The point defect Ga_i in ZnGaInO4 (P2/m) (Ga/Zn row ordering, q = +3) was studied in DFT-r2SCAN (remark: metastable, as the same atoms form a lower defect), where its Bader charge of In (one atom 3.5 Å from the defect's centre) equals 1.85 e and its Bader charge of In (one atom 4.0 Å from the defect's centre) equals 1.93 e.

Within DFT-r2SCAN, the point defect C_O in c-In2O3 (in the q = +2 charge state) is found to have a Bader charge of In (one atom 3.5 Å from the defect's centre) of 1.93 e, a Bader charge of In (one atom 3.6 Å from the defect's centre) of 1.89 e, a Bader charge of In (one atom 3.7 Å from the defect's centre) of 1.88 e, a Bader charge of O (one atom 3.7 Å from the defect's centre) of -1.27 e and a Bader charge of O (one atom 4.7 Å from the defect's centre) of -1.26 e.